Computed values

Within r2SCAN meta-GGA, Ba2CuO3 (#71) (evaluated at temperature T = 300 K) is found to have a κL,a of 5.3 W/(m·K), a lattice thermal conductivity κl in the b direction of 6.0 W/(m·K) and a LTC along the c-axis of 5.4 W/(m·K).
anti-PbCl2-type rubidium telluride (evaluated at temperature T = 300 K) was studied in r2SCAN+rVV10, where its lattice component of thermal conductivity (κl) equals 0.45 W/(m·K), its lattice thermal conductivity without isotope scattering equals 0.45 W/(m·K), its phonon thermal conductivity for a grain size of 100 nm equals 0.41 W/(m·K), its lattice contribution to the thermal diffusivity equals 0.50 mm²/s, its volumetric specific heat at constant volume equals 0.91 MJ/(m³ K) and its heat-capacity-weighted mean anharmonic linewidth relative to frequency (%) equals 5.5.
Within r2SCAN meta-GGA, Ca3VN3 (Cmcm) (at 300 K) is found to have a lattice component of thermal conductivity (κl) of 8.2 W/(m·K), a lattice thermal conductivity without isotope scattering of 8.3 W/(m·K), a phonon thermal conductivity for a grain size of 100 nm of 5.1 W/(m·K), a lattice contribution to the thermal diffusivity of 3.9 mm²/s, a volumetric specific heat at constant volume of 2.11 MJ/(m³ K) and a heat-capacity-weighted mean anharmonic linewidth relative to frequency (%) of 1.5.
CaMn2O4 marokite (evaluated at temperature T = 600 K) was studied in r2SCAN+U, where its κL,a equals 2.6 W/(m·K), its lattice thermal conductivity κl in the b direction equals 2.9 W/(m·K) and its LTC along the c-axis equals 4.1 W/(m·K).
zinc-blende ZnS (evaluated at temperature T = 600 K) was studied in r2SCAN meta-GGA, where its lattice component of thermal conductivity (κl) equals 15 W/(m·K), its lattice thermal conductivity without isotope scattering equals 16 W/(m·K), its phonon thermal conductivity for a grain size of 100 nm equals 7.0 W/(m·K), its lattice contribution to the thermal diffusivity equals 7.2 mm²/s, its volumetric specific heat at constant volume equals 2.06 MJ/(m³ K) and its heat-capacity-weighted mean anharmonic linewidth relative to frequency (%) equals 4.0.
Within r2SCAN+rVV10, Ga2SiTe (#122) (evaluated at temperature T = 600 K) is found to have a lattice component of thermal conductivity (κl) of 5.5 W/(m·K), a lattice thermal conductivity without isotope scattering of 5.6 W/(m·K), a phonon thermal conductivity for a grain size of 100 nm of 3.1 W/(m·K), a lattice contribution to the thermal diffusivity of 3.5 mm²/s, a volumetric specific heat at constant volume of 1.59 MJ/(m³ K) and a heat-capacity-weighted mean anharmonic linewidth relative to frequency (%) of 1.5.
Within r2SCAN meta-GGA, ZnAlON (#29) (evaluated at temperature T = 600 K) is found to have a κL,a of 9.2 W/(m·K), a lattice thermal conductivity κl in the b direction of 5.6 W/(m·K) and a LTC along the c-axis of 12 W/(m·K).
Within r2SCAN meta-GGA, Sr3Ga4O9 (#2) (evaluated at temperature T = 600 K) is found to have a lattice component of thermal conductivity (κl) of 1.3 W/(m·K), a lattice thermal conductivity without isotope scattering of 1.3 W/(m·K), a phonon thermal conductivity for a grain size of 100 nm of 1.2 W/(m·K), a lattice contribution to the thermal diffusivity of 0.52 mm²/s, a volumetric specific heat at constant volume of 2.55 MJ/(m³ K) and a heat-capacity-weighted mean anharmonic linewidth relative to frequency (%) of 6.1.